Relaxed structures from a DFT study of Cu on Ga's site at the perfect basal screw dislocation in GaN (P63mc)

They can include metastable forms and reference structures, such as a clean host or a free molecule. Learned potentials proposed many of the starting structures, and made any amorphous part.

The defect in the perfect supercell (CuGa287N288, charge +2, net moment 2 μB), relaxed in r2SCAN:
576
Lattice="16.5425 -15.5511 0 16.5425 15.5511 0 0 0 12.7345" pbc="T T T"
N 18.381 -13.601 0
Ga 14.699 -12.957 0.001
N 14.705 -11.01 0
N 20.216 -11.019 0
Ga 12.864 -10.369 0
Ga 18.381 -10.37 0
N 12.868 -8.418 0.001
N 18.381 -8.422 0.001
N 23.894 -8.419 0.001
Ga 9.192 -7.78 0.002
Ga 14.706 -7.779 0.001
Ga 20.219 -7.778 0.001
N 9.192 -5.827 0.001
N 14.706 -5.828 0
N 20.218 -5.827 0
N 25.732 -5.827 0.001
Ga 7.355 -5.19 0.001
Ga 12.868 -5.188 0
Ga 18.381 -5.186 0
Ga 23.894 -5.188 0
N 7.352 -3.235 0.001
N 12.868 -3.235 0.001
N 18.381 -3.234 0.001
N 23.895 -3.235 0.001
N 29.409 -3.235 0.001
Ga 3.672 -2.614 0.002
Ga 9.193 -2.598 0.001
Ga 14.706 -2.595 0.001
Ga 20.219 -2.595 0.001
Ga 25.732 -2.597 0.002
N 3.684 -0.646 0
N 9.188 -0.644 0
N 14.705 -0.643 0.001
N 20.219 -0.642 0.001
N 25.733 -0.644 0.001
N 31.245 -0.644 0.001
Cu 1.839 -0.008 0.001
Ga 7.354 -0.003 0
Ga 12.867 -0.004 0
Ga 18.381 -0.003 0
Ga 23.894 -0.004 0.001
Ga 29.399 -0.003 0.001
N 7.352 1.948 0
N 12.867 1.949 0.001
N 23.895 1.949 0.001
N 29.41 1.948 0.001
N 18.381 1.95 0.001
Ga 3.695 2.583 0.001
Ga 9.194 2.589 0.001
Ga 14.705 2.588 0.001
Ga 20.22 2.588 0.002
Ga 25.732 2.588 0.002
N 9.19 4.54 0
N 14.704 4.541 0.001
N 20.22 4.542 0.001
N 25.734 4.541 0.001
Ga 7.354 5.181 0
Ga 12.866 5.179 0
Ga 18.381 5.179 0.001
Ga 23.895 5.179 0.001
N 12.866 7.133 0.001
N 18.381 7.134 0.002
N 23.896 7.133 0.001
Ga 9.19 7.771 0.001
Ga 14.704 7.769 0.002
Ga 20.221 7.767 0.002
N 14.704 9.726 0.001
N 20.221 9.723 0.001
Ga 18.381 10.346 0.001
Ga 12.864 10.361 0.001
N 18.382 12.306 0.002
Ga 14.7 12.951 0.002
N 15.621 -13.602 1.592
Ga 17.453 -12.968 1.609
N 11.948 -11.011 1.592
N 17.463 -11.019 1.59
Ga 15.621 -10.371 1.592
Ga 21.14 -10.371 1.594
N 10.111 -8.419 1.593
N 15.626 -8.421 1.592
N 21.137 -8.421 1.591
Ga 11.949 -7.779 1.593
Ga 17.462 -7.777 1.593
Ga 22.976 -7.779 1.593
N 6.434 -5.826 1.593
N 11.949 -5.827 1.592
N 17.463 -5.827 1.592
N 22.975 -5.828 1.592
Ga 10.111 -5.189 1.592
Ga 15.624 -5.187 1.592
Ga 21.137 -5.187 1.592
Ga 26.65 -5.189 1.592
N 4.594 -3.233 1.593
N 10.11 -3.235 1.592
N 15.624 -3.235 1.592
N 21.138 -3.235 1.593
N 26.652 -3.235 1.593
Ga 6.436 -2.6 1.592
Ga 11.95 -2.596 1.593
Ga 17.462 -2.595 1.593
Ga 22.976 -2.596 1.593
Ga 28.488 -2.598 1.594
N 0.915 -0.647 1.599
N 6.427 -0.644 1.589
N 11.947 -0.643 1.592
N 17.462 -0.642 1.592
N 22.976 -0.643 1.593
N 28.49 -0.644 1.593
Ga 4.596 0.005 1.608
Ga 10.111 -0.004 1.591
Ga 15.624 -0.003 1.592
Ga 21.138 -0.003 1.592
Ga 26.649 -0.004 1.593
Ga 32.152 0.005 1.584
N 4.597 1.949 1.595
N 10.109 1.948 1.592
N 15.624 1.95 1.593
N 21.138 1.949 1.593
N 26.652 1.948 1.593
Ga 6.441 2.591 1.593
Ga 11.949 2.588 1.593
Ga 17.462 2.588 1.594
Ga 22.976 2.588 1.594
Ga 28.488 2.589 1.594
N 6.433 4.54 1.592
N 11.947 4.541 1.592
N 17.462 4.542 1.593
N 22.977 4.541 1.593
Ga 10.11 5.18 1.592
Ga 15.623 5.179 1.592
Ga 21.139 5.178 1.593
Ga 26.651 5.18 1.592
N 10.109 7.132 1.593
N 15.623 7.133 1.593
N 21.139 7.133 1.594
Ga 11.947 7.771 1.594
Ga 17.462 7.767 1.595
Ga 22.978 7.77 1.594
N 11.947 9.725 1.593
N 17.461 9.724 1.595
Ga 15.622 10.357 1.593
Ga 21.14 10.357 1.593
N 15.626 12.319 1.592
Ga 17.465 12.937 1.589
N 18.383 -13.603 3.187
Ga 14.7 -12.961 3.189
N 14.706 -11.011 3.184
N 20.219 -11.01 3.184
Ga 12.865 -10.37 3.184
Ga 18.382 -10.37 3.186
N 12.868 -8.419 3.184
N 18.381 -8.421 3.183
N 23.894 -8.419 3.184
Ga 9.192 -7.78 3.185
Ga 14.705 -7.779 3.185
Ga 20.219 -7.779 3.184
N 9.192 -5.827 3.184
N 14.706 -5.827 3.184
N 20.219 -5.828 3.184
N 25.732 -5.827 3.185
Ga 7.355 -5.19 3.185
Ga 12.868 -5.188 3.184
Ga 18.381 -5.186 3.184
Ga 23.894 -5.188 3.184
N 7.352 -3.235 3.184
N 12.868 -3.235 3.184
N 18.381 -3.235 3.184
N 23.895 -3.235 3.185
N 29.411 -3.235 3.184
Ga 3.68 -2.6 3.188
Ga 9.193 -2.598 3.184
Ga 14.706 -2.595 3.185
Ga 20.219 -2.595 3.185
Ga 25.732 -2.597 3.185
N 3.678 -0.644 3.187
N 9.188 -0.644 3.182
N 14.705 -0.643 3.184
N 20.219 -0.642 3.185
N 25.734 -0.644 3.185
N 31.254 -0.644 3.181
Ga 1.853 0.005 3.192
Ga 7.354 -0.003 3.187
Ga 12.867 -0.004 3.183
Ga 18.381 -0.003 3.184
Ga 23.894 -0.004 3.185
Ga 29.406 -0.003 3.183
N 7.352 1.947 3.185
N 12.867 1.949 3.184
N 18.381 1.95 3.185
N 23.896 1.949 3.185
N 29.41 1.948 3.184
Ga 3.68 2.594 3.188
Ga 9.193 2.588 3.185
Ga 14.705 2.588 3.185
Ga 20.22 2.588 3.186
Ga 25.733 2.588 3.185
N 9.19 4.54 3.184
N 14.704 4.541 3.185
N 20.219 4.541 3.185
N 25.734 4.54 3.185
Ga 7.354 5.181 3.184
Ga 12.866 5.179 3.184
Ga 18.381 5.179 3.185
Ga 23.896 5.179 3.184
N 12.866 7.133 3.185
N 18.382 7.133 3.186
N 23.896 7.133 3.185
Ga 9.19 7.771 3.185
Ga 14.704 7.77 3.186
Ga 20.22 7.769 3.186
N 14.704 9.726 3.185
N 20.22 9.726 3.185
Ga 12.865 10.361 3.185
Ga 18.382 10.357 3.186
N 18.382 12.319 3.183
Ga 14.704 12.951 3.186
N 15.625 -13.603 4.776
Ga 17.459 -12.96 4.781
N 11.949 -11.011 4.776
N 17.462 -11.011 4.775
Ga 15.623 -10.369 4.776
Ga 21.14 -10.369 4.777
N 10.111 -8.419 4.777
N 15.625 -8.419 4.776
N 21.137 -8.418 4.776
Ga 11.949 -7.779 4.777
Ga 17.462 -7.778 4.777
Ga 22.976 -7.778 4.777
N 6.435 -5.827 4.776
N 11.949 -5.827 4.776
N 17.463 -5.827 4.775
N 22.976 -5.827 4.776
Ga 10.111 -5.189 4.776
Ga 15.624 -5.187 4.775
Ga 21.138 -5.187 4.776
Ga 26.651 -5.189 4.776
N 4.596 -3.236 4.777
N 10.11 -3.235 4.776
N 15.624 -3.235 4.776
N 21.138 -3.235 4.776
N 26.653 -3.235 4.776
Ga 6.437 -2.598 4.777
Ga 11.949 -2.596 4.776
Ga 17.462 -2.595 4.777
Ga 22.976 -2.596 4.777
Ga 28.49 -2.598 4.777
N 0.92 -0.644 4.772
N 6.434 -0.644 4.776
N 11.947 -0.643 4.775
N 17.462 -0.642 4.776
N 22.977 -0.643 4.777
N 28.495 -0.644 4.776
Ga 4.601 -0.003 4.781
Ga 10.11 -0.004 4.775
Ga 15.624 -0.003 4.776
Ga 21.138 -0.004 4.776
Ga 26.652 -0.004 4.776
Ga 32.166 -0.002 4.776
N 4.596 1.948 4.776
N 10.109 1.948 4.776
N 15.624 1.95 4.777
N 21.138 1.949 4.777
N 26.653 1.948 4.777
Ga 6.436 2.59 4.777
Ga 11.949 2.588 4.777
Ga 17.462 2.588 4.777
Ga 22.976 2.588 4.777
Ga 28.489 2.588 4.778
N 6.433 4.54 4.776
N 11.947 4.541 4.776
N 17.462 4.542 4.777
N 22.977 4.541 4.777
Ga 10.11 5.18 4.776
Ga 15.623 5.179 4.776
Ga 21.139 5.179 4.776
Ga 26.652 5.18 4.776
N 10.109 7.132 4.776
N 15.624 7.134 4.777
N 21.139 7.133 4.777
Ga 11.947 7.771 4.777
Ga 17.462 7.77 4.778
Ga 22.978 7.77 4.777
N 11.947 9.725 4.777
N 17.462 9.726 4.777
Ga 15.623 10.361 4.777
Ga 21.141 10.36 4.777
N 15.625 12.316 4.776
Ga 17.461 12.95 4.777
N 18.382 -13.604 6.367
Ga 14.702 -12.962 6.368
N 14.706 -11.011 6.367
N 20.219 -11.011 6.367
Ga 12.866 -10.37 6.367
Ga 18.382 -10.368 6.367
N 12.868 -8.419 6.368
N 18.381 -8.418 6.368
N 23.894 -8.419 6.368
Ga 9.192 -7.78 6.369
Ga 14.705 -7.778 6.368
Ga 20.219 -7.778 6.368
N 9.192 -5.827 6.368
N 14.706 -5.826 6.367
N 20.219 -5.826 6.368
N 25.733 -5.827 6.368
Ga 7.355 -5.19 6.368
Ga 12.868 -5.187 6.367
Ga 18.381 -5.187 6.367
Ga 23.895 -5.188 6.367
N 7.353 -3.236 6.368
N 12.867 -3.235 6.368
N 18.381 -3.235 6.368
N 23.895 -3.235 6.368
N 29.41 -3.235 6.369
Ga 3.678 -2.599 6.369
Ga 9.193 -2.597 6.369
Ga 14.706 -2.595 6.368
Ga 20.219 -2.595 6.369
Ga 25.733 -2.597 6.369
N 3.677 -0.644 6.368
N 9.191 -0.644 6.368
N 14.704 -0.643 6.368
N 20.219 -0.643 6.368
N 25.736 -0.644 6.368
N 31.251 -0.644 6.368
Ga 1.844 -0.002 6.368
Ga 7.356 -0.004 6.367
Ga 12.867 -0.004 6.367
Ga 18.381 -0.003 6.367
Ga 23.895 -0.004 6.368
Ga 29.409 -0.004 6.368
N 7.352 1.948 6.368
N 12.866 1.949 6.368
N 18.381 1.95 6.368
N 23.896 1.949 6.369
N 29.41 1.948 6.368
Ga 3.678 2.591 6.368
Ga 9.192 2.588 6.368
Ga 14.705 2.588 6.369
Ga 20.219 2.588 6.369
Ga 25.733 2.587 6.369
N 9.19 4.54 6.368
N 14.704 4.542 6.368
N 20.219 4.542 6.369
N 25.734 4.54 6.368
Ga 7.354 5.181 6.367
Ga 12.866 5.179 6.367
Ga 18.381 5.179 6.368
Ga 23.896 5.179 6.368
N 12.866 7.133 6.368
N 18.381 7.134 6.369
N 23.896 7.133 6.369
Ga 9.19 7.771 6.369
Ga 14.704 7.77 6.369
Ga 20.22 7.77 6.369
N 14.705 9.725 6.369
N 20.22 9.725 6.369
Ga 12.865 10.362 6.368
Ga 18.382 10.361 6.368
N 18.381 12.318 6.369
Ga 14.703 12.952 6.369
N 15.625 -13.603 7.96
Ga 17.459 -12.96 7.955
N 11.949 -11.011 7.96
N 17.462 -11.011 7.959
Ga 15.623 -10.369 7.958
Ga 21.14 -10.369 7.957
N 10.111 -8.419 7.96
N 15.625 -8.419 7.96
N 21.137 -8.418 7.96
Ga 11.949 -7.779 7.96
Ga 17.462 -7.778 7.96
Ga 22.976 -7.778 7.96
N 6.435 -5.827 7.96
N 11.949 -5.827 7.96
N 17.463 -5.827 7.96
N 22.976 -5.827 7.96
Ga 10.111 -5.189 7.959
Ga 15.624 -5.187 7.959
Ga 21.138 -5.187 7.959
Ga 26.651 -5.189 7.96
N 4.596 -3.235 7.96
N 10.11 -3.235 7.96
N 15.624 -3.235 7.96
N 21.138 -3.235 7.96
N 26.653 -3.235 7.961
Ga 6.437 -2.598 7.96
Ga 11.949 -2.596 7.96
Ga 17.462 -2.595 7.96
Ga 22.976 -2.596 7.96
Ga 28.49 -2.598 7.96
N 0.92 -0.644 7.964
N 6.434 -0.644 7.959
N 11.947 -0.643 7.96
N 17.462 -0.642 7.96
N 22.977 -0.643 7.96
N 28.495 -0.644 7.961
Ga 4.602 -0.003 7.954
Ga 10.111 -0.004 7.959
Ga 15.624 -0.003 7.959
Ga 21.138 -0.004 7.959
Ga 26.652 -0.004 7.96
Ga 32.166 -0.002 7.959
N 4.596 1.948 7.959
N 10.109 1.948 7.96
N 15.624 1.95 7.96
N 21.138 1.949 7.96
N 26.653 1.948 7.96
Ga 6.436 2.59 7.959
Ga 11.949 2.588 7.96
Ga 17.462 2.588 7.961
Ga 22.976 2.588 7.961
Ga 28.489 2.588 7.96
N 6.433 4.54 7.959
N 11.947 4.541 7.96
N 17.462 4.542 7.96
N 22.977 4.541 7.96
Ga 10.11 5.18 7.959
Ga 15.623 5.179 7.96
Ga 21.139 5.179 7.96
Ga 26.652 5.18 7.959
N 10.109 7.132 7.96
N 15.624 7.134 7.961
N 21.139 7.134 7.961
Ga 11.947 7.771 7.96
Ga 17.462 7.77 7.961
Ga 22.978 7.77 7.961
N 11.947 9.725 7.96
N 17.462 9.726 7.961
Ga 15.623 10.361 7.96
Ga 21.141 10.36 7.959
N 15.625 12.317 7.961
Ga 17.46 12.951 7.96
N 18.383 -13.602 9.548
Ga 14.7 -12.96 9.547
Ga 18.383 -10.37 9.548
Ga 3.68 -2.6 9.549
N 3.678 -0.644 9.549
Ga 1.854 0.005 9.544
Ga 7.354 -0.003 9.548
Ga 3.679 2.594 9.547
N 14.706 -11.011 9.551
N 20.219 -11.01 9.55
Ga 12.865 -10.37 9.551
N 12.868 -8.419 9.552
N 18.381 -8.421 9.552
N 23.894 -8.419 9.552
Ga 9.192 -7.78 9.552
Ga 14.705 -7.779 9.551
Ga 20.219 -7.779 9.552
N 9.192 -5.827 9.552
N 14.706 -5.827 9.552
N 20.219 -5.828 9.552
N 25.732 -5.827 9.552
Ga 7.355 -5.19 9.551
Ga 12.868 -5.188 9.551
Ga 18.381 -5.186 9.551
Ga 23.894 -5.188 9.551
N 7.352 -3.235 9.553
N 12.868 -3.235 9.552
N 18.381 -3.234 9.552
N 23.895 -3.235 9.552
N 29.411 -3.234 9.553
Ga 9.193 -2.598 9.553
Ga 14.706 -2.595 9.552
Ga 20.219 -2.595 9.552
Ga 25.732 -2.597 9.552
N 9.188 -0.644 9.553
N 14.705 -0.643 9.552
N 20.219 -0.642 9.552
N 25.734 -0.644 9.551
N 31.254 -0.644 9.555
Ga 12.867 -0.004 9.551
Ga 18.381 -0.003 9.551
Ga 23.895 -0.004 9.551
Ga 29.406 -0.003 9.553
N 7.352 1.948 9.551
N 12.867 1.949 9.552
N 18.381 1.95 9.552
N 23.896 1.949 9.552
N 29.409 1.948 9.552
Ga 9.193 2.588 9.552
Ga 14.705 2.588 9.552
Ga 20.22 2.588 9.553
Ga 25.733 2.588 9.552
N 9.19 4.54 9.551
N 14.704 4.541 9.552
N 20.219 4.542 9.552
N 25.734 4.54 9.552
Ga 7.354 5.181 9.55
Ga 12.866 5.179 9.551
Ga 18.381 5.179 9.551
Ga 23.896 5.179 9.551
N 12.866 7.133 9.552
N 18.382 7.133 9.552
N 23.896 7.133 9.552
Ga 9.19 7.771 9.552
Ga 14.704 7.77 9.553
Ga 20.22 7.769 9.553
N 14.705 9.726 9.553
N 20.219 9.726 9.552
Ga 12.865 10.362 9.552
Ga 18.381 10.358 9.552
N 18.382 12.319 9.555
Ga 14.704 12.951 9.551
N 15.621 -13.602 11.143
Ga 17.452 -12.968 11.127
N 11.949 -11.011 11.143
N 17.463 -11.018 11.145
Ga 15.621 -10.37 11.142
Ga 21.14 -10.371 11.14
N 10.111 -8.419 11.144
N 15.626 -8.421 11.143
N 21.137 -8.421 11.144
Ga 11.949 -7.779 11.144
Ga 17.462 -7.777 11.143
Ga 22.977 -7.779 11.144
N 6.434 -5.826 11.144
N 11.949 -5.827 11.143
N 17.463 -5.827 11.143
N 22.975 -5.827 11.143
Ga 10.111 -5.189 11.143
Ga 15.624 -5.186 11.143
Ga 21.138 -5.187 11.143
Ga 26.65 -5.189 11.143
N 4.594 -3.233 11.145
N 10.11 -3.235 11.144
N 15.625 -3.234 11.143
N 21.138 -3.235 11.144
N 26.652 -3.235 11.144
Ga 6.436 -2.6 11.145
Ga 11.95 -2.596 11.144
Ga 17.463 -2.595 11.144
Ga 22.976 -2.596 11.144
Ga 28.488 -2.598 11.144
N 0.916 -0.646 11.137
N 6.427 -0.644 11.146
N 11.947 -0.643 11.143
N 17.462 -0.642 11.143
N 22.976 -0.643 11.143
N 28.491 -0.644 11.143
Ga 4.596 0.005 11.127
Ga 10.111 -0.004 11.143
Ga 15.624 -0.003 11.143
Ga 21.138 -0.003 11.143
Ga 26.649 -0.004 11.143
N 4.597 1.949 11.14
N 10.11 1.948 11.143
N 15.624 1.95 11.144
N 21.138 1.95 11.144
N 26.653 1.948 11.144
Ga 6.441 2.59 11.142
Ga 11.949 2.588 11.144
Ga 17.462 2.588 11.144
Ga 22.976 2.588 11.144
Ga 28.488 2.589 11.143
N 6.433 4.54 11.143
N 11.947 4.541 11.143
N 17.462 4.542 11.144
N 22.977 4.541 11.144
Ga 10.11 5.18 11.143
Ga 15.623 5.179 11.143
Ga 21.139 5.178 11.143
Ga 26.652 5.18 11.143
N 10.109 7.132 11.143
N 15.623 7.133 11.144
N 21.139 7.133 11.144
Ga 11.947 7.771 11.144
Ga 17.461 7.767 11.144
Ga 22.978 7.77 11.144
N 11.947 9.725 11.144
N 17.461 9.724 11.143
Ga 15.623 10.358 11.144
Ga 21.14 10.357 11.143
N 15.626 12.319 11.146
Ga 17.465 12.937 11.15
Ga 32.152 0.006 11.152
